formula & space group & theory & shear modulus [GPa] & modulus of elasticity [GPa] \\
\hline
cubic ScMgCuHg & F$\bar{4}$3m & DFT-r2SCAN & 34.2 & 90 \\